With optB88-vdW, we obtain for CoMoF6 (R-3) (remark: not the ground state) a net moment of 0.34 μB per atom. With HSE06, we obtain for AcCuTeO6 (P312) (+3.6% shear strain between [11-20] and [0001]) a net moment of 0.22 μB per atom. Calculations on wolframite-type NiMoO4 (P2/c) (+2% biaxial strain in the (010) plane) with r2SCAN (remark: not the ground state) yield a net moment of 0.33 μB per atom. With PBEsol, we obtain for iron cyanamide (R-3m) (at the lattice parameters of MnCN2) a net moment of 0.00 μB per atom. With r2SCAN+rVV10, we obtain for Rh2NiCu4 (I4/mmm) a net moment of 0.21 μB per atom. Calculations on Ru2Co2Ni (P2/m) (-2% biaxial strain in the (001) plane) with HSE06 yield a net moment of 1.30 μB per atom. Calculations on VFe4Pd (F-43m) with OFR2 (remark: doubtful) yield a net moment of 1.03 μB per atom. With PBEsol, we obtain for Cd2Fe3Si (R-3m) a net moment of 0.97 μB per atom. Calculations on Ir2Ni (P-3m1) (uniaxially strained by -2% along [11-20]) with r2SCAN yield a net moment of 0.20 μB per atom. With HISS, we obtain for Cu2MnI4 (I-42m) a net moment of 0.00 μB per atom. Calculations on Fe6SbSi (P4/mmm) with PBEsol+SOC yield a net moment of 1.29 μB per atom. Calculations on PdNi2Ga (P4/mmm) (-0.8% isotropic strain within the (110) plane) with PBEsol yield a net moment of 0.18 μB per atom.